scalar-relativistic LDA run on pair of neutral He and B atoms in vacuum, lowest-energy state found, zero impact parameter, as a function of c.m. collision energy (remark: not checked against measurements) finished: r_min at 1000 eV = 0.0921 angstrom
LAK on r2SCAN geometries run on amorphous Ga-Zn mixed oxide with a molar Ga-to-Zn ratio of 1:5, O atom (bonded to 4 Zn; 2.78 Å from the defect) at an O vacancy holding one H (charge -1; as H on metal; the missing O was bonded to 4 Zn; nearest metals Zn at 1.4 Å, Zn at 1.6 Å, Zn at 1.8 Å, Zn at 2.2 Å and Zn at 3.6 Å) (remark: such values missed their lab check; a learned potential made the glass; metals trap two of the electrons, and in HSE06 such forms are almost never as stable as charge +1) finished: C_Q(¹⁷O) = -2.04 MHz
dielectric-dependent range-separated hybrid r2SCAN run on 2H-MoSe2 (monolayer, free-standing), defect: NO_Se (remark: the same atoms are lower as another defect; such values missed their lab check) finished: (1+/0) defect level above the top of the valence band = 0.33 eV, (1+/0) defect level below the bottom of the conduction band = 2.10 eV, position of the +1/0 defect transition level relative to E_vac = -5.65 eV, (0/1−) defect level above the top of the valence band = 1.35 eV, (0/1−) defect level below the bottom of the conduction band = 1.09 eV, position of the 0/-1 defect transition level relative to E_vac = -4.64 eV
r2SCAN (VASP) run on gallium phosphide (GaP) [F-43m], Y on Ga's site at the coherent twin boundary on (111), rotational twin, q = 0, referenced to the corresponding bulk site (remark: not checked against measurements) finished: relative defect energy ΔE at a hexagonal (h) site 1.2 Å from the fault mid-plane towards the anion-polar face = -0.062 eV, site energy at 2.0 Å from the fault center toward the cation face (cubic stacking) = -0.128 eV, segregation energy E_seg (negative if favorable) in locally cubic stacking, 4.3 Å from the fault center on the anion-face side = 0.005 eV, site energy at 5.1 Å from the fault center toward the cation face (cubic stacking) = 0.003 eV, segregation energy E_seg (negative if favorable) in locally cubic stacking, 7.5 Å from the fault center on the anion-face side = 0.001 eV